compound; symmetry; case; method; remark; result
β-trisilicon tetranitride; -; complex of a C-on-Si substitution and a Mg-on-Si substitution, charge -1, C1 symmetry, local vibrational mode: the highest of 3 found about its light atoms, mainly a stretch of N-C; HSE06 at r2SCAN's lattice; further local modes may be missing; harmonic frequency 1471 1/cm
one Rh atom on suspended single-layer 1T-HfSe2 with a closest-spaced pair of V_Se, one per face; -; adsorbed state, relaxed; r2SCAN+rVV10; -; "Bader charge of Rh -1.09 e; minimum Rh–Hf separation 2.53 Å"
SiO2/4H-SiC structure with polar interfaces; -; "added Si atom (bonded to 4 Si at 2.15 to 2.16 Å; 6.4 Å into the 4H-SiC from the interface at the Si face (0001) of 4H-SiC) at Si on C's site (charge 0; 6.4 Å into the 4H-SiC from the interface at the Si face (0001) of 4H-SiC) in a stack"; HSE06; one small model of the interface; silicon partial atomic charge (IAO scheme, ground state) -0.25 e
amorphous indium gallium zinc oxide with an atomic ratio of In:Ga:Zn = 4:2:3; -; "In atom (bonded to 6 O; 2.60 Å from the defect) at interstitial H (charge -1; as a hydroxyl; nearest metals Zn at 2.4 Å, In at 2.6 Å, In at 2.6 Å, In at 3.0 Å and In at 3.0 Å)"; LAK on r2SCAN geometries; "such values missed their lab check, which had only other elements; a learned potential made the glass; it may ionize in a larger cell; metals trap two of the electrons, and in HSE06 such forms are almost never as stable as charge +1; includes a lasting rearrangement of the glass"; QCC C_Q for In-115 245 MHz
dicobalt hexacarbonyl tert-butylacetylene adsorbed on bare W(110); -; molecular adsorbate, areal density 0.67 nm⁻²; r2SCAN+rVV10; partly dissociated, with a bond stretched by over 18%; "E_def(surface) 1.11 eV; deformation energy of the adsorbate 11.12 eV; interaction energy between the deformed adsorbate and the deformed surface -20.77 eV; nonlocal dispersion contribution to the adsorption energy -1.67 eV"
clean TiN(100) surface; -; inhibitor layer of hexanethiol (bound by HexSH → C6H13S* + ½ H2), 1.78 nm² periodic slab model; rev-vdW-DF2//r2SCAN+rVV10; r2SCAN+rVV10 missed its lab check on layers' densities and losses; "stepwise reaction energy per added molecule for a coverage increase from 0 to 0.6 molecules/nm² -1.51 eV; stepwise reaction energy per added molecule for a coverage increase from 0.6 to 1.1 molecules/nm² -1.63 eV; stepwise reaction energy per added molecule for a coverage increase from 1.1 to 1.7 molecules/nm² -1.62 eV; stepwise reaction energy per added molecule for a coverage increase from 1.7 to 2.2 molecules/nm² -1.76 eV; stepwise reaction energy per added molecule for a coverage increase from 2.2 to 3.4 molecules/nm² -1.38 eV; stepwise reaction energy per added molecule for a coverage increase from 3.4 to 3.9 molecules/nm² -1.38 eV"
gas-phase reaction Al(iPr-amd)Cl2 → AlCl2 + iPr-amd; -; iPr-amd: N,N'-diisopropylacetamidinate; RPBE//PBE0-D3(BJ); not checked against measurements; reaction enthalpy ΔrH at T = 298 K 434.2 kJ/mol
YAl3N4; Cm; Ti-on-Y substitution, alloy with an ordered atomic arrangement; DD-RSH-CAM; this method missed its lab check on levels; "zero-phonon line (ZPL) for hole capture at q = 0 3.63 eV; lattice relaxation energy for hole capture by the 0 charge state 0.92 eV; mean phonon energy of the q → q + 1 hole-capture transition with q = 0 87 meV; Huang–Rhys factor (lower bound) for hole capture in the 0 charge state 10.6; classical hole capture barrier (q = 0) 1.99 eV; Eem (radiative h⁺ capture, initial charge 0) 2.71 eV"